Computed values

PaPuV₂O₈ (P1, #1) / r2SCAN+U / formation energy from the elements -3.18 eV per atom
LaIrCuGe2 (I-4m2) / DFT-r2SCAN / formation energy from the elements -0.64 eV per atom
Sc2Co2Ge2C (C2/m) / DFT-r2SCAN / formation energy from the elements -0.56 eV per atom
Ag₂SbCl₈ (C2/m, #12) / r2SCAN+rVV10 / formation energy from the elements -0.72 eV per atom
MnFe₂Pd₉ (P4/mmm, #123) / DFT-r2SCAN / formation energy from the elements -0.23 eV per atom
C₇H₇BN₂O (P2₁/c, #14) / r2SCAN+rVV10 / formation energy from the elements -0.23 eV per atom
CuPtGaO₄ (Imma, #74) / r2SCAN+U / formation energy from the elements -1.21 eV per atom
Nb₄GeC₃ (P6₃/mmc, #194) / DFT-r2SCAN / formation energy from the elements -0.61 eV per atom